Simulation summary

[DFT (PBEsol)] wurtzite Al0.67Sc0.33N with carbon and oxygen impurities occupying 2.08% and 2.08% of the anion sublattice, respectively, cell relaxed to zero stress, single Al32Sc16CN46O SQS, lowest-energy polarization inversion path found with no imposed uniformity, 48 f.u. (remark: not checked against measurements): polarization switching barrier = 61.1 meV per formula unit